Simulation summary

2×1-reconstructed Si(100) slab with both atoms of every dimer singly Cl-terminated, O atom (in Cl2MoO2; bonded to Mo, and to Si of the surface) of reacted MoO2Cl2 (turned into Cl3MoO2 (with Cl from the slab, on Si)), surface coverage 0.85 nm⁻²
functional: r2SCAN ΔSCF on r2SCAN+rVV10 geometries
remark: its lab check passed, but had no case like this; other products may be lower; less sure, as electrons probably drifted into a level that the hole pulls down
oxygen 1s ionisation energy referred to the adsorbate-free surface's vacuum level after calibration against a single measured line: 536.59 eV

surface-hydroxylated m-HfO₂(1̄11) (2.3 OH_t and 2.3 OH_br per nm²), O atom (bonded to C) of intact adsorbed W(CO)6, surface coverage 0.76 nm⁻²
functional: r2SCAN ΔSCF on r2SCAN+rVV10 geometries
remark: its lab check passed, but had no case like this; a bond of the surface opens
oxygen 1s ionisation energy referred to the adsorbate-free surface's vacuum level after calibration against a single measured line: 537.91 eV
XPS chemical shift of O 1s from the substrate component: 2.71 eV
initial-state term of ΔEB(O 1s) relative to the substrate line: 2.17 eV
core-hole screening contribution to the O 1s BE shift relative to the substrate signal: 0.54 eV

pristine (0001) facet of α-phase Al₂O₃, surface O atom (bonded to 3 Al, and to Ti of the adsorbate; 0.1 Å below the adsorbate-free surface's top heavy atom; O-Al 1.82 to 2.07 Å, O-adsorbate Ti 1.96 Å; one of 2 alike) beside intact adsorbed TiCl4, surface coverage 0.73 nm⁻²
functional: HSE06 ΔSCF on r2SCAN+rVV10 geometries
remark: its lab check passed, but had no case like this; partly dissociated, with a bond stretched by over 18%
oxygen 1s ionisation energy referred to the adsorbate-free surface's vacuum level after calibration against a single measured line: 536.39 eV
XPS chemical shift of O 1s from the substrate component: 1.15 eV

α-cristobalite SiO2(101) with 4.9 single silanols per nm², surface O atom (bonded to Si, and to Zr of the adsorbate; 0.4 Å below the adsorbate-free surface's top heavy atom) beside the adsorbed product of the step O-Zr(C5H5)(NMe2)2* + H2O → O-Zr(C5H5)(NMe2)(OH)* + HNMe2 (earlier: ZrCp(NMe2)3 binds at O-H and loses NMe2 as HNMe2), coverage 0.61 per nm²
functional: PBEsol ΔSCF on r2SCAN+rVV10 geometries
remark: its lab check passed, but had no case like this; the product may have lower forms
oxygen 1s ionisation energy referred to the adsorbate-free surface's vacuum level after calibration against a single measured line: 536.51 eV
XPS chemical shift of O 1s from the substrate component: -1.43 eV

bare amorphous InGaZnO4, surface O atom (bonded to H, Zn, In and Ga; donating an H bond to O; 1.9 Å below the adsorbate-free surface's top heavy atom) beside reacted H2O (split into OH (on Ga and In) and H (on O)), coverage 0.86 per nm²
functional: HSE06 ΔSCF on r2SCAN+rVV10 geometries
remark: its lab check passed, but had no case like this; one small patch, and a learned potential made the glass; other products may be lower
oxygen 1s ionisation energy referred to the adsorbate-free surface's vacuum level after calibration against a single measured line: 537.56 eV
XPS chemical shift of O 1s from the substrate component: 1.51 eV

amorphous Al₂O₃ layer between (110)-oriented molybdenum electrodes with an additional 6.2 oxygen atoms per square nanometre, O atom (bonded to 3 Al at 1.76 to 1.87 Å; 2.7 Å from the defect's centre; 3.7 Å into the amorphous Al2O3 from the electrode's outer plane) at an O vacancy (1.2 Å outside the electrode's outer plane) in a stack
functional: PBEsol ΔSCF on r2SCAN geometries
remark: atoms' shifts narrowly missed their lab check; one small model of the interface; the stack has a lower, rebuilt form; the oxide's binding energies are probably too high
oxygen 1s photoelectron binding energy Eb below the Fermi level, calibrated to one experimental reference line: 531.67 eV